Computed values

Crystal & Symmetry & Case & Functional & Result \\
\hline
Ti5ON4 & C2/m, No. 12 & - & DFT (r2SCAN) & incompressibility 275 GPa \\
Zr3BeB5 & P-6m2, No. 187 & - & DFT (r2SCAN) & V/N 10.7 Å^3/atom \\
Ag2Ru3Te6S & Pmn21 & - & r²SCAN+rVV10 & ρ 8.25 g/cm³; energy relative to competing phases 110 meV atom⁻¹; cohesive energy E_c 3.97 eV per atom; DOS at E_F 0.05 per eV per atom \\
Na4CaFe3(PO4)4 & P-1 & - & r²SCAN+U & formation energy -2.46 eV per atom \\
CaIr2Si2 & I4/mmm & - & DFT (r2SCAN) & incompressibility 152 GPa \\
La3YCr4O16 & P1 & - & r²SCAN+U & formation energy -2.77 eV per atom \\
HfPd2Au3 & C2/m & (010) surface & DFT (r2SCAN) & work function 4.74 eV \\
MgInAsSe & R3m & - & hybrid DFT (HSE06) & calculated smallest direct band-gap energy E_g,dir 1.29 eV; ρ 4.39 g/cm³ \\
GaVO4 & P212121, No. 19 & - & hybrid DFT (HSE06) & calculated smallest direct band-gap energy E_g,dir 5.02 eV \\
Ba4HgSi & P21/m, No. 11 & - & DFT (PBEsol) & magnetic moment 0.00 Bohr magnetons per atom \\
NiCuGaAl & F-43m, No. 216 & - & DFT (r2SCAN) & ρ 7.38 g/cm³; energy relative to competing phases 82 meV atom⁻¹; cohesive energy E_c 4.07 eV per atom; DOS at E_F 0.22 per eV per atom \\
Cu4In2Sn & Cmcm, No. 63 & - & DFT (r2SCAN) & shear modulus 46 GPa; Young's modulus 120 GPa \\
ordered Cd0.5Zn0.5O & I-42d, No. 122 & - & hybrid DFT (HSE06) & calculated band gap 1.48 eV \\
Ca4Cu5O10 & Cmme, No. 67 & - & r²SCAN+U & ρ 4.57 g/cm³; energy relative to competing phases -6 meV atom⁻¹ \\
Rh2PdSi & Pnma, No. 62 & - & DFT (r2SCAN) & incompressibility 223 GPa \\
SrMgZnN2 & P3, No. 143 & - & DFT (r2SCAN) & shear modulus 80 GPa; Young's modulus 193 GPa \\